First-principles data

## BeMn15Nb15V (space group R3m)
DFT-r2SCAN results
density: 8.42 g/cm³
energy relative to competing phases: 81 meV/atom
crystal binding energy relative to isolated atoms: 4.75 eV atom⁻¹
Fermi-level density of states: 0.40 per eV per atom

## Al4CoSr (space group Pmma)
DFT-PBEsol results
density: 3.84 g/cm³
energy relative to competing phases: 11 meV/atom
Fermi-level density of states: 0.36 per eV per atom

## Pt2Sb3Te (space group Pm)
r2SCAN+rVV10 results
density: 10.13 g/cm³
energy relative to competing phases: 45 meV/atom
crystal binding energy relative to isolated atoms: 4.32 eV atom⁻¹
Fermi-level density of states: 0.32 per eV per atom

## ordered Cs0.5Rb0.5Si (space group C2/c)
r2SCAN+rVV10 results
density: 3.15 g/cm³
energy relative to competing phases: 12 meV/atom
crystal binding energy relative to isolated atoms: 2.96 eV atom⁻¹

## ReIrPt (space group Pnma)
r2SCAN+rVV10 results
density: 21.81 g/cm³
energy relative to competing phases: 137 meV/atom
crystal binding energy relative to isolated atoms: 7.32 eV atom⁻¹
Fermi-level density of states: 0.89 per eV per atom

## CdP2Si chalcopyrite
DFT-r2SCAN results
density: 3.96 g/cm³
energy relative to competing phases: -114 meV/atom
crystal binding energy relative to isolated atoms: 3.42 eV atom⁻¹
experimental value: density 4 g/cm³ (chalcopyrite)

## AsBi3Te3 (space group Pm)
r2SCAN+rVV10 results
density: 7.64 g/cm³
crystal binding energy relative to isolated atoms: 2.74 eV atom⁻¹

## Mg2InPSe2 (space group Imm2)
r2SCAN+rVV10 results
density: 3.74 g/cm³
energy relative to competing phases: 94 meV/atom
crystal binding energy relative to isolated atoms: 3.54 eV atom⁻¹

## AlLiO4Si (space group P6_422)
DFT-r2SCAN results
density: 2.34 g/cm³
energy relative to competing phases: 37 meV/atom
crystal binding energy relative to isolated atoms: 6.02 eV atom⁻¹
experimental value: AlLiO4Si (eucryptite): density 2.6 g/cm³

## N8Si5Sr2 (space group Pnma)
DFT-r2SCAN results
density: 3.90 g/cm³
energy relative to competing phases: -47 meV/atom
crystal binding energy relative to isolated atoms: 5.74 eV atom⁻¹

## GeNb4Se8 (space group R3m)
r2SCAN+rVV10 results
density: 6.19 g/cm³
energy relative to competing phases: 18 meV/atom
crystal binding energy relative to isolated atoms: 4.97 eV atom⁻¹
Fermi-level density of states: 0.32 per eV per atom

## Bi3GeVMoO12 (space group P1)
DFT-r2SCAN results
density: 7.13 g/cm³
energy relative to competing phases: 22 meV/atom

## RuOF2 (space group Cmmm)
DFT-r2SCAN results
density: 3.38 g/cm³
energy relative to competing phases: 34 meV/atom
crystal binding energy relative to isolated atoms: 4.35 eV atom⁻¹

## OsSi (space group Pm-3m)
r2SCAN+rVV10 results
density: 14.41 g/cm³
crystal binding energy relative to isolated atoms: 7.06 eV atom⁻¹
Fermi-level density of states: 0.129 per eV per atom
experimental value: density 13.98 g/cm³ (CsCl type)

## Cs2Ni3Se4 (space group Ibam)
DFT-r2SCAN results
density: 5.37 g/cm³
energy relative to competing phases: 87 meV/atom
crystal binding energy relative to isolated atoms: 3.52 eV atom⁻¹

## GeSbZr (space group P4/nmm)
DFT-PBEsol results
density: 7.69 g/cm³
Fermi-level density of states: 0.33 per eV per atom

## As2HfO7 (space group P2_1)
DFT-r2SCAN results
density: 4.52 g/cm³
energy relative to competing phases: 9 meV/atom
crystal binding energy relative to isolated atoms: 5.24 eV atom⁻¹

## Hf2N2Te (space group P-3m1)
DFT-r2SCAN results
density: 10.41 g/cm³
crystal binding energy relative to isolated atoms: 6.54 eV atom⁻¹
Fermi-level density of states: 0.10 per eV per atom

## CsCa8Ga9Ta2Si6TeO42 (space group C2)
r2SCANh results
density: 4.62 g/cm³
energy relative to competing phases: 22 meV/atom

## FHMg9O11Zn2 (space group P2_1/m)
r2SCAN+rVV10 results
density: 4.05 g/cm³
energy relative to competing phases: 33 meV/atom
crystal binding energy relative to isolated atoms: 4.97 eV atom⁻¹

## AgBa4Ga5Se12 (space group P-4)
r2SCAN+rVV10 results
density: 5.30 g/cm³
energy relative to competing phases: 3 meV/atom
crystal binding energy relative to isolated atoms: 4.06 eV atom⁻¹

## ordered Ba0.75Ca0.25S (space group Cmmm)
r2SCAN+rVV10 results
density: 3.98 g/cm³
energy relative to competing phases: 57 meV/atom
crystal binding energy relative to isolated atoms: 5.04 eV atom⁻¹

## Ir3O7 (space group P2_1/c)
DFT-r2SCAN results
density: 10.62 g/cm³
energy relative to competing phases: 57 meV/atom
crystal binding energy relative to isolated atoms: 4.93 eV atom⁻¹
Fermi-level density of states: 0.51 per eV per atom

## K2Te3Y (space group P2/m)
DFT-r2SCAN results
density: 3.96 g/cm³
energy relative to competing phases: 42 meV/atom
crystal binding energy relative to isolated atoms: 3.52 eV atom⁻¹